{"compound": "Sr2HfZrO6", "space_group": "P4/m, no. 83", "method": "DFT (r2SCAN)", "m_e* [m_0]": 0.53}
{"compound": "Al3As2Sb", "space_group": "P3m1, no. 156", "method": "DFT (PBEsol)", "mass per unit volume [g/cm3]": 3.914, "mean nearest-neighbour (NN) spacing [angstrom]": 2.493, "unit-cell edge length a [angstrom]": 4.129, "lattice parameter c [angstrom]": 10.13, "average Al-site bond length (4 nearest neighbors) [angstrom]": 2.532}
{"compound": "Mo2S3Te", "space_group": "Imm2, no. 44", "system": "under biaxial strain of +2.25% in the (010) plane, other dimensions fixed", "method": "PBE+D3(BJ)", "strain energy E_s [meV/atom]": 13.16, "half-trace of the in-plane stress tensor (compression negative) [GPa]": 4.911}
{"compound": "TiSiC2", "space_group": "P3m1", "method": "DFT (PBEsol)", "remark": "without LO-TO splitting", "ω_max(Γ) [cm⁻¹]": 820}